Relaxed structures from a DFT study of Mn on B's site in BN (F-43m)

They can include metastable forms, forms that only their symmetry keeps from distorting, and reference structures, such as a clean host or a free molecule. Many lattices were held, and may come from another functional. Learned potentials proposed many of the starting structures, and made any amorphous part.

A supercell with the defect (107 B, 1 Mn and 108 N atoms, charge +2, net moment 2 μB), relaxed in HSE06:
216
Lattice="0 10.8294 0 -10.8294 0 0 0 0 10.8294" pbc="T T T"
B -7.205 0 0
B -3.624 0 0
B -5.415 1.809 0
B -1.858 1.857 0.022
B -3.624 3.624 0.004
B 0 3.624 0
B -9.02 5.414 0
B -5.415 5.415 0
B -1.81 5.414 0
B -7.205 7.205 0.004
B 0 7.205 0
B -8.972 8.972 0.022
B -5.415 9.02 0
N -6.316 0.903 0.903
N -2.715 0.906 0.906
N -8.106 2.724 0.905
N -4.516 2.711 0.904
N -0.906 2.714 0.906
N -9.927 4.513 0.903
N -6.314 4.515 0.904
N -2.711 4.515 0.904
N -8.119 6.314 0.904
N -4.515 6.314 0.904
N -0.903 6.316 0.903
N -9.923 8.115 0.906
N -6.314 8.119 0.904
N -2.723 8.106 0.905
N -8.115 9.923 0.906
N -4.514 9.927 0.903
N -9.828 1.001 1.002
N -0.999 9.83 0.999
B -5.415 0 1.81
B -7.205 1.81 1.81
B -3.625 1.816 1.816
B -9.02 3.624 1.81
B -5.415 3.615 1.809
B -1.816 3.624 1.816
B -7.215 5.414 1.809
B -3.615 5.415 1.809
B 0 5.414 1.81
B -9.013 7.204 1.816
B -5.414 7.215 1.809
B -1.81 7.205 1.81
B -7.205 9.013 1.816
B -3.624 9.02 1.81
B -1.856 0.022 1.857
B -0.022 1.857 1.858
B -10.808 8.973 1.856
B -8.972 10.808 1.858
N -8.106 0.905 2.724
N -4.516 0.904 2.711
N -0.906 0.906 2.715
N -9.925 2.724 2.724
N -6.316 2.709 2.709
N -2.711 2.711 2.711
N -8.12 4.514 2.709
N -4.513 4.513 2.709
N -0.904 4.515 2.711
N -9.925 6.314 2.711
N -6.316 6.316 2.709
N -2.709 6.316 2.709
N -8.119 8.118 2.711
N -4.514 8.12 2.709
N -0.905 8.106 2.723
N -9.923 9.923 2.715
N -6.314 9.925 2.711
N -2.723 9.924 2.723
B -3.624 0.004 3.624
B 0 0 3.624
B -9.019 1.81 3.624
B -5.415 1.809 3.615
B -1.816 1.816 3.625
B -7.217 3.613 3.613
B -3.615 3.615 3.615
B -0.004 3.624 3.624
B -9.021 5.414 3.615
B -5.415 5.415 3.612
B -1.809 5.415 3.615
B -10.825 7.206 3.624
B -7.215 7.214 3.615
B -3.613 7.217 3.613
B -9.013 9.013 3.625
B -5.414 9.021 3.615
B -1.81 9.02 3.624
B -7.205 10.825 3.624
N -9.927 0.903 4.514
N -6.314 0.903 4.515
N -2.711 0.904 4.516
N -8.12 2.709 4.514
N -4.513 2.709 4.513
N -0.904 2.711 4.516
N -9.926 4.515 4.516
N -6.317 4.513 4.513
N -2.709 4.513 4.513
N -8.12 6.316 4.513
N -4.513 6.317 4.513
N -0.904 6.314 4.515
N -9.925 8.119 4.515
N -6.316 8.12 4.513
N -2.709 8.12 4.514
N -8.119 9.925 4.516
N -4.515 9.926 4.515
N -0.903 9.926 4.514
B -9.02 0 5.415
B -5.415 0 5.415
B -1.809 0 5.415
B -7.215 1.809 5.414
B -3.615 1.809 5.415
B 0 1.809 5.415
B -9.021 3.615 5.414
B -5.415 3.612 5.415
B -1.809 3.615 5.415
B -7.217 5.415 5.415
B -3.612 5.415 5.415
B 0 5.415 5.415
B -9.021 7.215 5.415
B -5.415 7.217 5.415
B -1.809 7.215 5.414
B -7.215 9.021 5.415
B -3.615 9.021 5.414
B 0 9.02 5.415
N -8.119 0.904 6.314
N -4.516 0.903 6.314
N -0.903 0.903 6.316
N -9.925 2.711 6.314
N -6.316 2.709 6.316
N -2.709 2.709 6.316
N -8.12 4.513 6.316
N -4.513 4.513 6.317
N -0.904 4.515 6.314
N -9.926 6.314 6.314
N -6.317 6.317 6.317
N -2.709 6.316 6.316
N -8.12 8.12 6.316
N -4.513 8.12 6.316
N -0.904 8.119 6.314
N -9.927 9.926 6.316
N -6.314 9.926 6.314
N -2.711 9.925 6.314
B -7.206 0.004 7.205
B 0 0 7.205
B -9.014 1.816 7.205
B -5.414 1.809 7.215
B -1.81 1.81 7.205
B -10.825 3.624 7.206
B -7.215 3.615 7.215
B -3.613 3.613 7.217
B -9.021 5.415 7.215
B -5.415 5.415 7.217
B -1.809 5.414 7.215
B -7.217 7.217 7.217
B -3.615 7.214 7.214
B -0.004 7.205 7.205
B -9.019 9.019 7.205
B -5.415 9.021 7.215
B -1.816 9.013 7.205
B -3.624 10.825 7.205
N -9.924 0.906 8.115
N -6.314 0.904 8.119
N -2.724 0.905 8.106
N -8.119 2.711 8.119
N -4.514 2.709 8.12
N -0.905 2.724 8.106
N -9.925 4.515 8.119
N -6.316 4.513 8.12
N -2.709 4.514 8.12
N -8.12 6.316 8.12
N -4.513 6.316 8.12
N -0.904 6.314 8.119
N -9.925 8.106 8.106
N -6.316 8.12 8.12
N -2.711 8.119 8.119
N -8.106 9.924 8.106
N -4.516 9.925 8.119
N -0.906 9.923 8.115
B -8.973 0.021 8.973
B -5.415 0 9.02
B -7.205 1.816 9.013
B -3.625 1.81 9.019
B -10.809 1.857 8.973
B -9.013 3.624 9.013
B -5.414 3.615 9.021
B -1.81 3.624 9.02
B -7.215 5.415 9.021
B -3.615 5.414 9.021
B 0 5.414 9.02
B -9.019 7.205 9.019
B -5.415 7.215 9.021
B -1.816 7.204 9.014
B -7.205 9.019 9.02
B -3.625 9.013 9.013
B -0.021 8.972 8.973
B -1.858 10.808 8.973
N -1.002 1.002 9.828
N -9.828 9.827 9.828
N -8.115 0.906 9.924
N -4.514 0.903 9.927
N -9.924 2.714 9.924
N -6.314 2.711 9.925
N -2.724 2.724 9.925
N -8.119 4.515 9.925
N -4.516 4.515 9.926
N -0.903 4.513 9.927
N -9.927 6.316 9.927
N -6.314 6.314 9.926
N -2.711 6.314 9.925
N -8.106 8.106 9.925
N -4.515 8.119 9.925
N -0.906 8.115 9.923
N -6.316 9.927 9.927
N -2.715 9.923 9.923
Mn -10.827 0.002 10.828
B -8.973 1.857 10.809
B -7.206 3.624 10.825
B -3.624 7.206 10.825
B -1.856 8.973 10.808
